Simulation summary

Mg3HgPo4 [P-43m] by HSE06 -> calculated band gap 0.89 eV
ZnSb₂ [P2₁/c, monoclinic], temperature: 300 by r²SCAN+rVV10 -> maximum directional lattice thermal conductivity at 300 K from the Boltzmann transport equation with r2SCAN 9.02 W/(m K), lattice contribution to the thermal conductivity at 300 K (directional average, single isotope per element, r2SCAN + BTE) 6.90 W/(m K), four-phonon scattering rate of heat-carrying phonons normalized to their total rate at 300 K (Boltzmann equation, r2SCAN functional) 12.5 %, MFP below which phonons contribute 50% of κ_lat at 300 K (r²SCAN, BTE) 144.1 nm, κ_L along a at 300 K (BTE, r2SCAN) 5.88 W/(m K), component of the lattice thermal conductivity tensor along b at 300 K (DFT-r2SCAN, BTE) 5.77 W/(m K)
Cu₃AgO₂ [I4₁32, cubic], temperature: 600, bands: hse06, carriers: electrons, doping: 19 by r²SCAN's bands fitted to HSE06's (with spin-orbit coupling) -> band-gap energy of the bands employed, from HSE06 with spin-orbit coupling (SOC) 1.56 eV
Lu8Zr5O22 [Amm2] by r²SCAN0 -> formation energy -3.80 eV per atom
AlNbO3 [C2/m] by Boltzmann equation in r²SCAN -> off-diagonal share of the lattice thermal conductivity at 300 K from r2SCAN Boltzmann transport 0.49 %, lattice thermal conductivity anisotropy ratio κ_max/κ_min at 300 K (BTE, r2SCAN) 2.61, minimum over directions of the lattice thermal conductivity κ_l at 300 K from r2SCAN Boltzmann transport 26.07 W/(m K), r2SCAN Boltzmann-equation mean phonon linewidth relative to frequency at 300 K 0.62 %, mean κ_lat at T = 300 K obtained by solving the phonon Boltzmann equation with r2SCAN force constants 43.60 W/(m K)
Zn₃Si₂P₆H₄ [I4̄2d, tetragonal] by r²SCANh (remark: without LO-TO splitting) -> highest phonon wavenumber at q = 0 (without LO–TO splitting) 2489 cm⁻¹
IrAlMgS₄ [Imma, orthorhombic] by r2SCAN -> shear elastic modulus 48 GPa, Young's modulus 124 GPa
Be₁₅Pd₂Li [P3m1, trigonal] by r2SCAN -> bulk elastic modulus 130 GPa
Hf₂Zn₂LuF₁₅ [R3c, rhombohedral] by PBE0, of the electrons alone, at long wavelengths -> index of refraction (n) 1.407, Δn 0.001
PoSe₃(0 1 0) slab [Cmcm, orthorhombic] by r²SCAN+rVV10 -> VBM depth below vacuum 4.65 eV
FeMnSi₂(0 2 1) slab [P2₁, monoclinic] by r2SCAN -> γ_surf 1.92 J/m^2
W₂Hf₂Ba₅O₁₅ [P3̄m1, trigonal], temperature: 300 by Boltzmann equation in r²SCAN -> mean κ_lat at T = 300 K obtained by solving the phonon Boltzmann equation with r2SCAN force constants 3.46 W/(m K), lowest directional κ_L at 300 K (r2SCAN) 2.24 W/(m K), κ_L,max/κ_L,min (r2SCAN, 300 K) 1.8, mean phonon Γ/ω (r2SCAN, 300 K) 1.9 %, off-diagonal share of the lattice thermal conductivity at 300 K from r2SCAN Boltzmann transport 13.80 %
TcReTl₂S₄ [P1, triclinic] by r²SCAN+rVV10 -> mean atomic volume 23.5 Å3/atom
LiNa₂P₇ [P1̄, triclinic] by HSE06 -> calculated band gap 2.79 eV
SnBe₇Te₈ [P3m1, trigonal] by r²SCAN+rVV10 -> formation energy -0.40 eV per atom
RuSi7 [R-3], (12-32) surface by r2SCAN -> γ_surf 1.23 J/m^2
D03 NiFe₃ by r2SCAN -> resistivity–mean free path product 8.5 10⁻¹⁶ Ω m², best-axis ρλ product 8.5 10⁻¹⁶ Ω m², resistivity × electron MFP, worst axis 8.5 10⁻¹⁶ Ω m², majority-minus-minority spin polarisation of the current 80 %
GaAl3S6 [Pc] by r2SCAN -> shear elastic modulus 26 GPa, Young's modulus 64 GPa
Al₂ScC₂(0001) slab [P3̄m1, trigonal] by r²SCAN+D4 -> γ_surf 1.59 J/m^2
BiSn₂Pt₃ [Cmcm, orthorhombic] by the bands' velocities (r²SCAN, with PBEsol's spin-orbit correction) -> unscreened plasma frequency ω_p from the r²SCAN functional 4.12 eV
PtGeS [Pca2₁, orthorhombic] by r²SCAN+rVV10 -> shear elastic modulus 88 GPa, Young's modulus 222 GPa
CaHf3C2N2 [R-3m] by r2SCAN -> bulk elastic modulus 210 GPa
Li6BiTe2 [P-3m1] by r²SCAN+D4 -> magnetic moment per atom 0.03 μB/atom
Mg6HfV2O10 [P21/m], temperature: 300 by Boltzmann equation in r²SCAN (remark: without scattering by spins) -> mean κ_lat at T = 300 K obtained by solving the phonon Boltzmann equation with r2SCAN force constants 10.01 W/(m K), minimum over directions of the lattice thermal conductivity κ_l at 300 K from r2SCAN Boltzmann transport 3.68 W/(m K), lattice thermal conductivity anisotropy ratio κ_max/κ_min at 300 K (BTE, r2SCAN) 4.19
TiBi₈F₆ [C2/m, monoclinic] by r2SCAN -> calculated density 7.67 g/cm^3, E_compound − E_competing phases 56 meV atom⁻¹, cohesion energy 3.51 eV per atom
Ta₂TiCoO₈ [Cmmm, orthorhombic] by r²SCAN+U, with HSE06's ε∞ -> highest phonon frequency at Γ with the non-analytical term correction 851 cm⁻¹
CdMnAlF7 [P21/m], (101) surface by r²SCAN+U -> γ_surf 0.56 J/m^2
MoW₇Te₁₆ [P6̄m2, hexagonal], temperature: 900, bands: hse06, carriers: electrons, doping: 19 by perturbation theory (r²SCAN) -> ε_inf specified in the AMSET settings 14.5
Zn₃Sc₈B₁₂ [Imm2, orthorhombic] by r2SCAN -> formation energy -0.75 eV per atom
Gd9Ti6NbO28 [P1] by r2SCAN (remark: the magnetic order is undecided) -> site magnetic moment (max.) 6.85 μ_B
AlGaSiO₄ [P6₃, hexagonal] by r2SCAN -> calculated band gap 4.24 eV
TiHf₇O₁₆ [P1̄, triclinic] by HSE06 -> magnetic moment per atom 0.00 μB/atom